Simulation summary

harmonic transition-state theory on rev-vdW-DF2 predicts that dissociation of adsorbed SiCl3OCH3 into SiCl2OCH3* and Cl* on Si-terminated NbSi2(10-12) (remark: this method missed its lab check on barriers; DFT didn't follow the whole path) has a log10 k_f(200 °C) in s⁻¹ of 6.2, a log10 k_f(300 °C) in s⁻¹ of 7.0, a log10 k_f(400 °C) in s⁻¹ of 7.6, a log10 of the site-normalized backward rate constant in s⁻¹ at unit coverages, 300 °C of -4.8 and a reactive sticking coefficient at 300 °C (log10) of -5.9.
RPBE-D3//r2SCAN+rVV10 gives H2S adsorbed on CH3-terminated Si(111), with one CH3 on each top Si atom (associative (non-dissociative) adsorption at 0.87 nm⁻²) (remark: not checked against measurements) an E_ad (negative values indicate attraction to the surface) of -0.14 eV.
r2SCAN+rVV10 gives an In dopant on a B site (InB) in h-BN an In–N nearest-neighbour bond length for charge +1 of 1.98 Å, a distance of the In atom from the lattice site, charge +1 of 1.27 Å, an In–N nearest-neighbour bond length for charge 0 of 1.99 Å, a distance of the In atom from the lattice site, charge 0 of 1.27 Å, an In–N nearest-neighbour bond length for charge -1 of 2.04 Å and a distance of the In atom from the lattice site, charge -1 of 1.03 Å.
r2SCAN+rVV10 gives a slab model of the cubic ZrO2 (111) surface (Fm-3m, free-standing, 5 cation layers) (at +1.5% biaxial strain, bare, held to its symmetry) (remark: not checked against measurements) a bulk stress σ_xx at the same strain (x along the 7.29 Å in-plane cell edge, tension positive) of 4.50 GPa, a tension-positive in-plane stress of the strain-matched bulk at right angles to the 7.29 Å cell edge of 4.50 GPa and an absolute off-diagonal in-plane stress σ_xy of the equally strained bulk crystal (x ∥ 7.29 Å lattice vector) of 0.00 GPa.
HSE06 on r2SCAN geometries gives an O atom (bonded to 3 Ga; 3.19 Å from the defect) at an O vacancy holding two H (charge +2; as one H on metal and a hydroxyl; the missing O was bonded to 2 Ga and 2 Zn; nearest metals Ga at 1.8 Å, Zn at 2.6 Å, Zn at 2.9 Å, Ga at 3.0 Å and Zn at 3.1 Å) in amorphous gallium-zinc oxide (1:1 Ga:Zn) (remark: such values missed their lab check; a learned potential made the glass) a ¹⁷O quadrupole coupling C_Q (eQV_zz/h) of 6.07 MHz.
HSE06-D3(BJ)//r2SCAN+rVV10 gives the ligand transfer F* + GeCl4 → Cl* + GeFCl3, which hands Cl to a top Hf atom (originally bonded to 5 F and 3 O) on fluorinated monoclinic HfO2(-111), with 18.3 F per nm² (1.31 nm² cell) (remark: r2SCAN+rVV10 missed its lab check on barriers; other bonds change too; the product has a lower form; the starting site has a lower form; the surface is metastable, as it has a lower form) an overall activation barrier including product desorption (maximum energy increase from any state to a subsequent one) of 1.87 eV.
hybrid DFT (HSE06) predicts that amorphous In-Sn-Zn-O (In:Sn:Zn = 1:1:1) (remark: a learned potential made the glass; not checked against measurements) has a ⟨m_e*⟩ of 0.232 m_e.
hybrid DFT (HSE06) predicts that ordered Mg0.5Zn0.5Ag (Fm-3m, cubic) (crystal structure from r2SCAN) has an areal ballistic conductance for transport normal to the (001) plane of 0.853 ×10¹⁵ S/m², an areal ballistic conductance for transport normal to the (110) plane of 0.838 ×10¹⁵ S/m² and an areal ballistic conductance for transport normal to the (111) plane of 0.879 ×10¹⁵ S/m².